According to DFT-PBEsol, CsCl-type TlI (Pm-3m) has a formation energy of -0.72 eV/atom. In experiments on TlI (Cmcm), the formation enthalpy is -29.56 kcal/mol (298 K).

At the PBE+D3 level, rock-salt LuSe (Fm-3m) shows a formation energy of -1.61 eV/atom.

At the DFT (LDA) level, Co2Ni2As3P (Pmm2) shows a formation energy of -0.35 eV/atom.

At the PET-OMat-S (machine-learned potential) level, Co3AlFe2 (P-3m1) shows a formation energy of -0.25 eV/atom.